diamond (C), boron–aluminum defect pair (B_{C}–Al_{C}), charge +1, nearly C3v symmetry; r2SCAN meta-GGA; ⟨d(B–C)⟩ over 3 C neighbors of the defect B 1.519 Å; net integrated spin magnetization 1 μ_B